First-principles data

compound  symmetry  system  experiment  method  result
zinc-blende AgI  -  -  AgI (iodyrite, P63mc): size of the birefringence = 0.01 (single crystal, at 589 nm)  PBEsol  birefringence (extraordinary less ordinary index) 0.000
PdNiGeSi  Pmn2_1, no. 31  (010) surface, 16.6 Å slab  -  LDA  surface energy 1.73 J/m²